TaWMo2 [Fm-3m] | GGA-PBEsol | cell volume per atom: 16 A^3/atom
TaCs3O8 [I-42m], substitutional F impurity at the O site (site 1 of 2), sublattice concentration 1/16 | WC (remark: doubtful: it includes the strain energy of another functional's geometry) | substitution energy: -2.4 eV